[r2SCAN meta-GGA] Cu3AsS4 (P-43m): electron–phonon coupling constant times mean square phonon energy (r2SCAN, including any spin–orbit correction) = 123 meV², r2SCAN logarithmically averaged phonon energy ħω_log, with the spin-orbit coupling correction if any = 16.8 meV